DFT results

Mo<sub>2</sub>SSe<sub>2</sub>Te (Pm) (biaxially strained by +2% in the (001) plane, cell otherwise fixed) was studied in rVV10 (remark: without LO-TO splitting), where its highest Γ-point phonon frequency equals 365 cm⁻¹.
HgCdBeSe<sub>3</sub> (P3m1) was studied in PBEsol (remark: doubtful: the gap is so narrow that the bands may be inverted), where its harmonic mean of the directional hole effective masses equals 0.106 m_e.